First-principles data

At the r2SCAN ΔSCF on r2SCAN+rVV10 geometries level, a surface Ga atom (bonded to H and 3 O; level with the adsorbate-free surface's top heavy atom) beside reacted trisilylamine (split into H8NSi3 (on Ga and O) and H (on Ga)) on adsorbate-free β-Ga2O3(010) (coverage 0.73 per nm²) (remark: its lab check passed, but had no case like this; the surface is metastable, as it has a lower form; other products may be lower) shows a Ga 2p3/2 binding energy shift relative to the substrate peak of 0.15 eV, a Ga 2p3/2 core-level shift excluding final-state screening, relative to the same line of the substrate of 0.29 eV and a screening component of the substrate-referenced gallium 2p3/2 binding-energy shift of -0.14 eV.